hexagonal Ba1 Ni2 Rh3 (space group P6/mmm, No. 191); hybrid DFT (HSE06); E_form 0.02 eV per atom
tetragonal Ag4 Ca2 Ge3 Sc1 (space group P-4m2, No. 115); DFT (LDA) (remark: doubtful: it includes the strain energy of another functional's geometry); E_form -0.38 eV per atom
Fe6Co (space group R-3m), at 4.5 GPa; DFT-PBEsol; length of lattice vector a 3.929 Å; c 16.85 Å; density ρ 8.714 g/cm^3; average distance from each atom to its closest neighbor 2.402 Å; shortest Co–X distance (X in the first shell) 2.403 Å; longest Co–neighbour distance in the first coordination sphere 2.405 Å
trigonal In1 O3 Si1 (space group P-31m, No. 162), uniaxial strain ∥ [1-100]: -2%; DFT-PBEsol; average volume per atom 13.5 Å³/atom
rock salt SrO, (110)-plane biaxial strain: +3%; DFT (r2SCAN); orientationally averaged effective hole mass (harmonic average) 0.952 m_e; strain energy 17.16 meV atom⁻¹; mean biaxial stress (tension positive) 5.288 GPa
HfSnSe2Te2 (space group Pm), -2% biaxial strain in the (001) plane; r2SCAN+D3(BJ); average volume per atom 28.7 Å³/atom
ZrSiSe4 (space group I41/amd); DFT (LDA); average volume per atom 23.8 Å³/atom
PtCo2 (space group Fd-3m); PBEsol+SOC; mean density of states in a window of roughly ±0.2 eV centred on E_F 1.395 states/eV per atom; max. atomic spin moment m_s 1.755 μ_B; maximum on-site orbital magnetic moment (absolute value) 0.103 μ_B
PbGe14Si (space group P3m1), at 2 GPa; MACE-MPA-0 (machine-learned potential); average volume per atom 23.6 Å³/atom
cubic Mn1 Ni3 S4 (space group P-43m, No. 215); PBEsol+DMFT; maximum dynamically screened moment of a d shell in the paramagnetic state 0.096 μ_B; largest instantaneous d-electron local moment 1.978 μ_B; quasiparticle mass renormalization 1.330
rhombohedral Ca1 F6 Rh1 (space group R-3m, No. 166); DFT (r2SCAN); magnetic moment 0.12 μB per atom
orthorhombic Mo3 S8 V1 (space group Pmm2, No. 25); rVV10; lowest optical phonon frequency at Γ (imaginary shown as negative) 28.64 cm⁻¹
monoclinic Ac1 Bi1 K2 S4 (space group P2/m, No. 10), same cell size and shape as K2AcBiSe4; B3LYP; calculated minimum direct band gap 3.055 eV
hexagonal C4 Ga4 Li1 Na3 (space group P-6m2, No. 187); PET-OMAD-S (machine-learned potential); E_form 0.35 eV per atom
orthorhombic Cl4 Os1 (space group Cmmm, No. 65); HSE06+D3; longest Cl–neighbour distance in the first coordination sphere 2.375 Å
tetragonal Co6 Cu1 Ta1 (space group P4/mmm, No. 123); DFT-PBEsol; length of lattice vector a 3.579 Å; c 7.065 Å; density ρ 10.98 g/cm^3; average distance from each atom to its closest neighbor 2.476 Å; shortest Ta–X distance (X in the first shell) 2.531 Å; longest Ta–neighbour distance in the first coordination sphere 2.572 Å